Simulation summary

With PBEsol, we obtain for AuSi$_{4}$ in Ccce (at a pressure of 5 GPa) a first-shell Si bond distance (max.) of 2.566 Å and a relative volume change of -3.938 %.